a single Zn adatom at an A step (with a square microfacet) of Au(111) / transition-state theory on RPBE with r2SCAN+rVV10's prefactor (remark: the same calculation in r2SCAN+rVV10 missed its lab check on barriers; the prefactor is assumed, and may be tenfold off; only a scale, as the barrier is under 3 kT) / exchange-mediated step-descent rate per path, 25 °C 1.9e+11 s⁻¹ / exchange-mediated step-descent rate per path, 100 °C 3e+11 s⁻¹ / exchange-mediated step-descent rate per path, 250 °C 5.1e+11 s⁻¹ / exchange-mediated step-descent rate per path, 400 °C 6.8e+11 s⁻¹